Compound & Space group & System & Functional & Remark & Mean electron mass [electron masses] \\
\hline
NbTaLi$_2$O$_6$ & Fm$\bar{3}$m, #225 & at 10 GPa & r²SCAN & doubtful & 0.41 \\
HgZn3S3Se & P3m1 & +2% uniaxial strain along [1-100] & GGA-PBEsol & - & 0.11 \\
MnPS$_3$ (manganese phosphorus trisulfide) & C2/m, #12 & +1.5% uniaxial strain along [010] & r²SCAN & doubtful & 1.04 \\
Zn$_4$CdSSe$_4$ & Imm2, #44 & +2.4% shear strain between [001] and [100] & r²SCAN & - & 0.13 \\
Pb$_2$ZrTiO$_6$ (PZT 50/50) & Pmm2, #25 & - & GGA-PBE & doubtful & 1.01 \\
MoW$_2$S$_6$ & Cm, #8 & +2.4% biaxial strain in the (001) plane & GFN1-xTB (tight binding) & doubtful & 0.73 \\
Al$_3$Ga$_2$BN$_6$ & P3m1, #156 & - & GGA-PBE & - & 0.29 \\
AlNbO$_4$ (aluminum niobate) & P2$_1$/c, #14 & - & PW91 & doubtful & 1.17 \\
Ga$_2$YScN$_4$ & Pm, #6 & on the lattice of ScInGa2N4 & GGA-PBEsol & - & 0.31 \\
AlGaLa$_2$O$_6$ & C2/m, #12 & +1% biaxial strain in the (001) plane, other dimensions held & LDA & - & 0.68 \\
Al2NbSbO8 & Cm & - & r²SCAN & - & 0.63 \\
Ti$_2$Si$_3$C$_5$ & P3m1, #156 & at 8 GPa & GLLB-SC & - & 0.79 \\